Computed values

formula	case	functional	result
insertion reaction SiF4 + GeH2 → GeH2FSiF3 in the gas phase	-	ωB97X-D3(BJ)	distance in the product between the formerly bonded Si and F atoms 3.29 Å; Mayer bond index for the cleaved Si-F bond in the product 0.03; r(Si–Ge) for the bond formed in the product 2.37 Å; MBO of the newly formed Si–Ge bond in the product 0.93; r(Ge–F) for the bond formed in the product 1.75 Å; MBO of the newly formed Ge–F bond in the product 0.92
the first transition state in the aqueous cleavage of the Si-F bond of Si(OH)3-F by water	6 further explicit waters, in pure water, associative path; at this point: Si-O forms	B3LYP-D4/C-PCM	Si(central)–F(leaving) bond length 1.649 Å; magnitude of the unstable-mode frequency 123 1/cm; d(Si–O) of the forming bond 2.205 Å; angle between the incoming and leaving groups at the reaction center 176 °
gas-phase proton-transfer reaction SiH2FI + HF → SiH2F2 + HI	-	ωB97X-D3(BJ)	length of the new silicon–fluorine bond in the first reaction product 1.59 Å; MBO of the newly formed Si–F bond in product 1 1.12; Hirshfeld stockholder charge on the first product's silicon atom 0.53 e; H–I internuclear separation for the new bond in the second-listed product 1.61 Å; Mayer bond order of the new H-I bond in the second product 0.99